Relaxed structures from a DFT study of the reaction O-Ni(acac)* + H2 → O-NiH* + Hacac (co-reactant's ligand exchange; following O-H* + Ni(acac)2 → O-Ni(acac)* + Hacac; the grafted Ni is bonded to one O and one OH of the surface) on α-cristobalite SiO2(101) with 4.9 single silanols per nm²

They can include metastable forms and reference structures, such as a clean host or a free molecule. Learned potentials proposed many of the starting structures, and made any amorphous part.

A slab (H16NiO64Si32, net moment 2 μB), relaxed in r2SCAN+rVV10 with the first 40 atoms held:
113
Lattice="12.8567 0 0 -2.0524 12.6918 0 0 0 25" pbc="T T F"
H 7.08 2.814 6
H 3.353 5.987 6
H -0.375 9.16 6
H 8.755 12.333 6
H 1.73 0.184 6.474
H 10.859 3.357 6.474
H 7.132 6.53 6.474
H 3.405 9.703 6.474
O 5.86 1.102 7.332
O 2.133 4.275 7.332
O 11.262 7.448 7.332
O 7.535 10.621 7.332
Si 6.589 2.542 7.355
Si 2.862 5.715 7.355
Si -0.866 8.888 7.355
Si 8.264 12.061 7.355
Si 2.254 0.294 7.843
O 9.266 0.518 7.774
Si 11.383 3.467 7.843
O 5.539 3.691 7.774
Si 7.656 6.64 7.843
O 1.812 6.864 7.774
Si 3.929 9.813 7.843
O 10.942 10.037 7.774
O 0 2.816 7.898
O 9.129 5.989 7.898
O 5.402 9.162 7.898
O 1.675 12.335 7.898
Si 5.232 0.017 8.345
O 2.383 1.84 8.29
Si 1.505 3.19 8.345
O 11.512 5.013 8.29
Si 10.634 6.363 8.345
O 7.785 8.186 8.29
Si 6.907 9.536 8.345
O 4.058 11.358 8.29
O 7.806 2.577 8.414
O 4.078 5.75 8.414
O 0.351 8.923 8.414
O 9.48 12.096 8.414
Si 9.107 1.721 8.848
O 10.408 2.676 8.865
Si 5.377 4.892 8.856
O 6.679 5.848 8.863
Si 1.648 8.065 8.853
O 2.955 9.016 8.864
Si 10.782 11.237 8.855
O -0.776 12.196 8.862
O 5.262 0.661 9.819
O 1.531 3.834 9.824
O 10.652 7.01 9.821
O 6.904 10.166 9.834
O 1.43 7.49 10.345
O 8.928 1.147 10.351
O 5.193 4.322 10.359
O 10.598 10.665 10.355
Si 4.561 0.401 11.244
O 0.073 2.179 11.238
O 9.163 5.377 11.235
O 1.738 11.678 11.211
Si 0.863 3.594 11.267
Si 9.973 6.781 11.261
O 5.473 8.521 11.304
Si 6.258 9.934 11.29
O 3.554 1.619 11.565
O -0.153 4.803 11.6
O 8.972 8.002 11.596
O 5.242 11.153 11.632
Si 9.422 1.393 11.872
Si 5.651 4.522 11.902
Si 1.912 7.704 11.877
Si 11.09 10.875 11.888
O 10.877 0.769 12.149
O 3.378 7.063 12.085
O -0.303 10.262 12.136
O 9.524 2.959 12.231
O 7.13 3.925 12.154
O 5.753 6.086 12.292
O 2.058 9.262 12.257
O -1.656 12.447 12.25
O 5.736 0.44 12.367
Si 12.432 1.134 12.379
O 2.019 3.599 12.401
Si 8.674 4.326 12.374
O 11.13 6.779 12.39
Si 4.905 7.457 12.399
O 7.43 9.984 12.403
Si 1.246 10.669 12.409
Si 3.334 2.715 12.74
Si -0.4 5.924 12.745
Si 5.035 12.338 12.702
O 8.359 0.62 12.832
O 4.606 3.711 12.836
O 0.864 6.927 12.837
Si 8.753 9.116 12.754
O 10.024 10.11 12.838
O -0.195 1.809 13.844
O 8.916 4.992 13.84
O 1.578 11.35 13.813
O 5.012 8.112 13.883
O 2.999 1.946 14.135
H 3.32 1.038 14.231
H 0.708 1.757 14.187
H 9.828 4.962 14.165
O -0.761 5.201 14.16
O 8.41 8.4 14.173
O 4.756 11.666 14.197
H -0.35 4.35 14.347
H 8.782 7.529 14.342
H 5.896 8.189 14.261
Ni 3.011 10.799 14.856
H 5.436 11.719 14.874
H 3.259 10.886 16.344
